With r2SCAN+rVV10, we obtain for Hf0.5Zr0.5O2, tetragonal, S.G. P42/nmc (film constrained in plane to the (101) net of the polar phase, biaxially strained by -3%, own lowest-energy orientation, alloy modeled by one Hf16Zr16O64 SQS) a Born effective charge Z* of Hf (average) of 5.30 e, a Born effective charge Z* of Zr (average) of 5.39 e and a Born effective charge Z* of O (average) of -2.67 e.